Simulation summary

nickel carbodiimide in P-6m2, hexagonal
functional: HSE06
net magnetization: 0.00 Bohr magnetons per atom

platinum manganese in Pmma, orthorhombic
functional: PBEsol
remark: not the ground state
net magnetization: 2.16 Bohr magnetons per atom

Fe3Ga in Immm, orthorhombic, -1% uniaxial strain parallel to [010]
functional: LDA (VWN)
net magnetization: 1.65 Bohr magnetons per atom

Ta6VCr2Co3 in Immm, orthorhombic
functional: r2SCAN
remark: doubtful
net magnetization: 0.20 Bohr magnetons per atom

Zr5Cr in Cmmm, orthorhombic
functional: PBEsol
remark: doubtful: it relaxed to a cell whose proportions differ from the given one's by over 8%
net magnetization: 0.06 Bohr magnetons per atom

Ti4N in Pm-3m, cubic, with the lattice vectors of Zr4N
functional: LAK
net magnetization: 0.22 Bohr magnetons per atom

Mn6GaSn2Si3 in Cmmm, orthorhombic, pressure: 4 GPa
functional: r2SCAN
net magnetization: 0.86 Bohr magnetons per atom

EuZn in P4/mmm, tetragonal
functional: r2SCAN
net magnetization: 0.00 Bohr magnetons per atom

VCo in Pm-3m, cubic, with the lattice vectors of VRu
functional: PBEsol
net magnetization: 0.97 Bohr magnetons per atom

VMoS2Se2 in P-6m2
functional: HISS
net magnetization: 0.17 Bohr magnetons per atom

Ag2CoSnS4 in I-42m, tetragonal
functional: r2SCAN+rVV10
net magnetization: 0.00 Bohr magnetons per atom

MnFeIn2 in Fm-3m, cubic
functional: r2SCAN
net magnetization: 1.54 Bohr magnetons per atom

TiWS2Te2 in P-6m2, hexagonal, -1% uniaxial strain parallel to [11-20]
functional: r2SCAN
remark: doubtful: the cells may be in different spin or electronic states, so their differences needn't come from the stated change
net magnetization: 0.00 Bohr magnetons per atom

YMn2SnSi in Cmcm, orthorhombic
functional: HSE06
net magnetization: 1.59 Bohr magnetons per atom

V3Hg in Pm-3n
functional: PBEsol
net magnetization: 0.31 Bohr magnetons per atom

AlB2-type chromium diboride, [1-100], [11-20] shear strain component = +1.5%
functional: LAK
net magnetization: 0.72 Bohr magnetons per atom